Calculated properties

[hybrid DFT (HSE06)] Ba2ScRuO6 in Fm-3m, neutral Sc interstitial, 30-atom cell, from the pure elements (remark: not the ground state; doubtful: it includes the strain energy of another functional's geometry): E_form = -2.01 eV
[MACE-MPA-0 (machine-learned potential)] VPt₁₄Ni in P4/mmm, Va(Pt)⁰ (site 2 of 5), relative to the pure elements, supercell of 32 atoms: E_form = 0.71 eV
[DFT (r2SCAN)] HfZrCS in P3̄m1, S(C)⁰ (next to 6 Zr), relative to the pure elements, supercell of 32 atoms: E_form = 0.36 eV
[SCAN+rVV10] GaAlSb₂ in C222, v(Sb)⁰ (site 2 of 2), relative to the pure elements, supercell of 24 atoms (remark: doubtful: it includes the strain energy of another functional's geometry): E_form = 3.38 eV
[r2SCAN+SOC] Hf₂Ti₄In₃ in C2/m, Hf(Ti)⁰ (next to 1 Hf, 6 In and 5 Ti), relative to the pure elements, supercell of 27 atoms (remark: doubtful: it includes the strain energy of another functional's geometry): E_form = -0.02 eV
[r2SCAN+D3(BJ)] MgY₄Ga₃ in P4/mmm, v(Ga)⁰ (site 2 of 3), relative to the pure elements, supercell of 32 atoms: E_form = 2.74 eV
[r2SCAN+SOC] TiPtTe4 in P-3m1, neutral Te vacancy (next to 3 Pt), 24-atom cell, from the pure elements (remark: doubtful: it includes the strain energy of another functional's geometry): E_form = 1.58 eV
[hybrid DFT (HSE06)] Hf₃Te in P1, Hf(Te)⁰, 32-atom supercell, Hf-rich conditions (remark: doubtful: it includes the strain energy of another functional's geometry): E_form = 0.86 eV